First-principles data

Formula, Space group, Case, Theory, Fluorine adsorption energy calculated with the r²SCAN functional [eV]
Ti18O17N13, Amm2, "(031) surface, slab: large", DFT (r2SCAN), 0.39
(011̄2) rhombohedral Hf₈CN₄ surface, #166, -, DFT (r2SCAN), -2.74
(110) monoclinic NiCoTe₄ surface, #10, slab: large, DFT (r2SCAN), 0.16
(112) tetragonal Ni₅Pt₃ surface, #123, -, DFT (r2SCAN), -0.65
(211) tetragonal Ni₂Pt₃ surface, #83, -, DFT (r2SCAN), -0.20
(001) orthorhombic Ti₂Ir₂Au₂Al surface, #38, -, DFT (r2SCAN), 0.12
(104) tetragonal Pd₂AuAl surface, #129, -, DFT (r2SCAN), -1.24
Mo4NiPt3, Pmmn, "(001) surface, slab: large", DFT (r2SCAN), -0.62
(103) orthorhombic Ni₂CoO₆ surface, #58, slab: large, DFT (r2SCAN), 1.12
(112) tetragonal ZrSb₂ surface, #140, slab: large, DFT (r2SCAN), -1.88
(0001) hexagonal Mo₁₆N₂₁ surface, #189, slab: large, DFT (r2SCAN), -1.97
Ti3Au2N2, R-3m, "(0001) surface, slab: large", DFT (r2SCAN), -0.09
(0001) trigonal TiAg surface, #164, -, DFT (r2SCAN), -0.50
(0001) rhombohedral Ti₃Au₂C₂Sb surface, #160, slab: large, DFT (r2SCAN), 0.72
(021) orthorhombic Hf₅Zr₃N₂ surface, #72, -, DFT (r2SCAN), -2.64
(102̄) monoclinic GaZr₄Sn₃Te₂Se₂ surface, #6, -, DFT (r2SCAN), -1.83
(010) orthorhombic Ni₃Sb surface, #63, slab: large, DFT (r2SCAN), 0.11
(001) orthorhombic FeTiN₂ surface, #51, -, DFT (r2SCAN), -1.07
CoB, Pnma, "(210) surface, slab: large", DFT (r2SCAN), -0.69
Mn2FeGe, F-43m, (110) surface, DFT (r2SCAN), -1.55
orthorhombic Ru₅Al₆, #71, -, DFT (r2SCAN), -1.73
(101̄1) hexagonal Ni₂AsTe surface, #187, slab: large, DFT (r2SCAN), -0.06
TiAg2Al5, I4/mmm, (114) surface, DFT (r2SCAN), -1.52
W2Pt2C, P-3m1, "(0001) surface, slab: large", DFT (r2SCAN), 0.20